Calculated properties

Calculations on SrEuAu$_{2}$Zn$_{4}$Ge$_{2}$ (Amm2, orthorhombic) with DFT (PBEsol) yield a B$_{0}$ of 79 GPa.
With HSE12s, we obtain for the (010) surface of HfRhAs (Pnma) (7.8 Å film) a theoretical bandgap of 0.00 eV.